Calculated properties

r2SCAN+rVV10 predicts that amorphous Ge28Sb19Te28Se25 (remark: a learned potential made the glass) has a density of 5.375 g/cm3, an elastic modulus (E) of 25.261 GPa, an average CN of 2.827, an average bond length of 2.671 angstrom and a formation energy E_f of -0.047 eV atom⁻¹.
r²SCAN gives a-ZrTiAl (atomic ratio Zr:Ti:Al = 63:27:10) (remark: a learned potential made the glass) a density of 5.79 g/cm3.